Calculations on bcc Mo(110) surface with one C adatom per surface cell (simulation cell covering 112 Å² of surface) with LAK + Boltzmann transport (remark: the same calculation in r2SCAN missed its lab check) yield a diffuseness 1 - p of electron scattering (share of drift momentum lost, 0 if specular) of 0.384, an added resistivity times thickness per surface of a thick film (averaged over current directions) of 4.19 μΩ cm nm, an added resistivity times thickness per surface of a thick film (current along [001]) of 5.31 μΩ cm nm, an added resistivity times thickness per surface of a thick film (current along [1-10]) of 3.06 μΩ cm nm, a diffuse-scattering cross-section per defect of 32.7 Å² and a rise in resistivity times thickness over the clean surface's, scaled to one defect per nm² of 3.56 μΩ cm nm.